DFT results

We ran DFT (r2SCAN) on BiInS2 (P2_1/m) and found that its Λ50 at 300 K (phonon BTE, r2SCAN) is 11.3 nm and its Γ_4ph/Γ_total of heat-carrying phonons (r2SCAN, 300 K) is 12.1 %.
When a (113)-oriented surface of AcIn2Ir2 (P4/nmm) is calculated with r2SCAN+rVV10, the specific surface energy is 1.38 J m⁻².
As measured, AgInS2 (I-42d) has a density of 5 g/cm³ (chalcopyrite, X-ray). When chalcopyrite silver indium sulfide (I-42d) is calculated with r2SCAN+rVV10, the density is 4.91 g/cc, the decomposition energy (negative if stable) is -10 meV atom⁻¹ and the atomization energy per atom is 3.55 eV/atom.
When CoMnP (Pnma) is calculated with DFT (r2SCAN), the E_f is -0.64 eV/atom.
We ran Ziman's formula (on r2SCAN's electron-phonon coupling, with PBEsol's spin-orbit correction) on HfIrV (Cmcm) (spin-orbit: if heavy) and found that its phonon-limited temperature coefficient of resistivity α (300 K) is 0.372 % per K.
We ran DFT (r2SCAN) on Hf3LaN4 (P6_3/mmc) and found that its incompressibility is 215 GPa.
We ran r2SCAN0 on strontium dialuminate (C2/c) and found that its total magnetic moment per atom is 0.00 μ_B/atom.
When GaAl7O12 (R-3) is calculated with DFT (r2SCAN), the V/N is 8.6 Å3/atom.
When a (111)-oriented surface of Al2Nb3 (P4/mbm) is calculated with DFT (r2SCAN), the WF is 4.21 eV.
We ran hybrid DFT (HSE06) on Ba2O6PbTe (C2/m) and found that its theoretical energy band gap is 3.10 eV.
When Li3NbO4 (I-43m) is calculated with Boltzmann equation in r2SCAN, the ⟨Γ/ω⟩ (phonon BTE, r2SCAN, 300 K) is 3.78 %.
We ran DFT (r2SCAN) on In3RuY4 (P4/mmm) and found that its density is 6.73 g/cc, its decomposition energy (negative if stable) is 15 meV atom⁻¹, its atomization energy per atom is 4.32 eV/atom and its total density of states (TDOS) at EF is 0.42 per eV per atom.
When Pd5Se8 (F-43m) is calculated with DFT (r2SCAN), the shear elastic modulus is 14 GPa and the E-modulus is 38 GPa.
When Ni(BF4)F (C2/c) is calculated with hybrid DFT (HSE06), the theoretical energy band gap is 5.81 eV.
We ran DFT (r2SCAN) on Al4C5Hf2 (R-3m) and found that its E_f is -0.54 eV/atom.
We ran r2SCAN, with independent particles on Sc2BiO (P4/nmm) (gap: HSE06) and found that its layer thickness d (OD = 3, λ = 193 nm) is 58 nm, its n_film(193 nm) is 1.29 and its thin-film extinction coefficient (k) at λ = 193 nm is 1.91.